First-principles data

## orthorhombic Cd3Hg2SSe4 in Imm2
PBEsol results
enthalpy of formation: -0.43 eV/atom

## monoclinic ZrS2Br2 in C2/m
PET-OMat-S+D3(BJ) (machine-learned potential) results
enthalpy of formation: -1.43 eV/atom

## tetragonal In2Ir2Sr in I4/mmm
MS-B86bl results
enthalpy of formation: -0.26 eV/atom

## rhombohedral GaMnF6 in R-3
r2SCAN results
enthalpy of formation: -2.82 eV/atom

## trigonal TiZrHf2Se8 in P3m1
HSE06+D3(BJ) results
enthalpy of formation: -1.46 eV/atom

## trigonal Ni2LaZnAs2 in P-3m1
PBEsol results
enthalpy of formation: -0.71 eV/atom

## K2NiF4-type VSr2O4
TPSS results
remark: doubtful: it includes the strain energy of another functional's geometry
enthalpy of formation: -2.82 eV/atom

## orthorhombic ZrMg2O4 in Imma
LDA results
enthalpy of formation: -3.35 eV/atom

## TiRh2 in P63/mmc
HSE06 results
enthalpy of formation: -0.89 eV/atom

## monoclinic CdGe2Sn3Se6 in C2/m
PET-OMAD-S (machine-learned potential) results
enthalpy of formation: -0.36 eV/atom

## orthorhombic LaGeNO2 in Imma
r2SCAN results
enthalpy of formation: -2.00 eV/atom

## Sr3GeO5 in P-43m
r2SCAN+D3(BJ)-ATM results
enthalpy of formation: -2.77 eV/atom

## tetragonal GaAgNi2 in I4/mmm
RPA@r2SCAN results
enthalpy of formation: -0.10 eV/atom

## InGaAlN3 in Cm
PET-OMAD-S+D3(BJ) (machine-learned potential) results
enthalpy of formation: -0.74 eV/atom

## orthorhombic CuPtAsS2 in Cmc2_1
HSE06 results
enthalpy of formation: -0.51 eV/atom

## orthorhombic NiCo3Fe6 in Amm2
PBEsol results
enthalpy of formation: 0.03 eV/atom